crystal & symmetry & functional & V/N [Å³ per atom] \\
\hline
Mg3W2B10 & P6/mmm & DFT (PBE) & 9.2 \\